monoclinic GaInO4Zn (space group P2/m), Si_Ga–N_O pair, Ga and Zn ordered in rows, charge +1, spin 1/2, on the O site with 2 Ga and 2 Zn at a mean 2.03 Å, about C1 symmetry, nucleus: Zn with 3 O at 1.97 to 2.00 Å and 1 N at 2.04 Å, 2.04 Å from the atom with the most spin | r²SCAN on HSE06 geometries | CQ(⁶⁷Zn): -7.37 MHz | Voronoi spin population of the atom: 0.004 electrons
wurtzite OZn (space group P6_3mc), V_O–Cu_Zn pair, charge +2, spin 1/2, about Cs symmetry, nucleus: Zn with 4 O at 1.95 to 2.01 Å, 3.15 Å from the atom with the most spin, mean of 2 alike | PBEsol on HSE06 geometries | CQ(⁶⁷Zn): 9.51 MHz | Voronoi spin population of the atom: 0.011 electrons